1. (11-20) InAlSbBi surface [R3m], 6.9-Å-thick slab: DFT-PBE (remark: doubtful: the gap is so narrow that the bands may be crossed or inverted) calculated bandgap energy 0.1 eV
2. (010) LiCo2GaO4 surface [C2/m], 5.7-Å-thick slab: PBE+U workfunction 4.5 eV
3. Bi2O2Se [I4/mmm], neutral Bi vacancy, 25-atom cell, from the pure elements: AM05 (remark: doubtful: it includes the strain energy of another functional's geometry) formation enthalpy 5.1 eV
4. (100) Co2ZrSi2 surface [I4/mmm], 9.3-Å-thick slab: DFT-r2SCAN DOS near EF (about ±0.2 eV) 0.836 states/eV per atom
5. cerium tritelluride (CeTe3) [Cmcm], sheet, 1-layer slab: PBE+D3(BJ) energy of cleavage 0.5 J m⁻²
6. gallium orthoniobate (GaNbO4) [Cmmm], (010)-oriented surface, 10.0-Å-thick slab: DFT-PBEsol ionization potential (IP) 7.2 eV
7. barium monosulfide (BaS) [P6_3/mmc], (11-20)-oriented surface, 6.6-Å-thick slab: DFT-r2SCAN ionization potential (IP) 4.0 eV [experimental value: BaS (cubic, Fm-3m): ionisation energy = 4.9 eV (298 K, photoelectric threshold)]
8. CaCuP [P63/mmc], Mg substituting for Cu, 1 in 8: DFT-PBEsol substitution energy 1.1 eV
9. AlN [F-43m], (110) surface, 4.7 Å film: DFT-PBE CBM depth below vacuum 3.6 eV [experimental value: AlN (wurtzite, P63mc): electron affinity = 1.9 eV (298 K)]
10. nickel monoboride (NiB), (001) film, ca. 9 Å thick, outermost boron exchanged for aluminum: DFT-PBE DOS near EF (about ±0.2 eV) 0.438 states/eV per atom
11. CdCl2-type cobaltous chloride, sheet, 1-layer slab: r²SCAN+rVV10 maximum site-projected spin moment 2.603 μB
12. bismuth tellurium iodide (BiTeI) [P6_3mc], sheet, 2L: PBE+D3(BJ) energy of cleavage 0.3 J m⁻²
13. PdSeS [P2_1/c], neutral Va_Pd (next to 4 S), 24-atom host supercell: DFT-PBEsol average outward breathing displacement of the defect's nearest neighbours 0.135 angstrom, largest displacement magnitude among host-lattice atoms 0.270 angstrom
14. WVS4 [C2/m], sheet, 2L: PBE+D3(BJ) mean nearest-neighbour distance 2.357 angstrom, thickness t measured between outermost atomic centres 8.978 angstrom, average layer-to-layer distance 5.914 angstrom
15. (110) zinc-blende indium monophosphide surface [F-43m], 6.2-Å-thick slab: PW91 CBM depth below vacuum 4.6 eV [experimental value: electron affinity = 4.38 eV (single crystal, (110) face, photoelectric threshold minus gap)]
16. SnGe [P-3m1], P substituting for Ge, 1 in 18: rVV10 DOS near EF (about ±0.4 eV) 0.271 states/eV per atom